First-principles data

MgNa2SnSSe3 (space group #8), on the lattice of MgAg2SnSSe3 by r2SCAN (remark: without LO-TO splitting) -> highest-frequency Γ mode without LO–TO splitting 349 cm-1
Lu2SbTe (space group #123) by PBEsol (remark: without LO-TO splitting) -> highest-frequency Γ mode without LO–TO splitting 160 cm-1